1. Ba4Cu2O3S3 (space group P1, #1), V_Ba^0 (site 4 of 4), 36-atom cell: PBE theoretical widest gap near the Fermi level 0.507 eV, theoretical gap between filled and empty levels 0.075 eV
2. Mn3Sn (space group P6_3/mmc, #194): PBE net moment 1.31 μB/atom